DFT results

Within DFT-HSE06, a sulfur dopant on an oxygen site paired with a tantalum dopant on a hafnium site in monoclinic hafnia (space group P2_1/c) (remark: S_O–Ta_Hf(+5) may not be converged; the host may rearrange around S_O–Ta_Hf(+5); a level of S_O–Ta_Hf may be missing) is found to have a metastable transition level above valence band (+6/+5) of 0.14 eV, a metastable transition level below conduction band (+6/+5) of 5.55 eV, a metastable transition level above valence band (+5/+4) of 1.92 eV and a metastable transition level below conduction band (+5/+4) of 3.77 eV.